reaction Rh(EtCp)(cod)* → Rh(cyclo[CH2CH2CHCHCH2CHCHCH])(EtCp)* + H* on Rh(211), cod: 1,5-cyclooctadiene
functional: rev-vdW-DF2
remark: this method missed its lab check; the barrier may be far too high, as the path may not begin at the reactant's lowest pose
activation energy from the adsorbed reactant: 0.70 eV
apparent activation barrier, referenced to the gas-phase reactant: -2.55 eV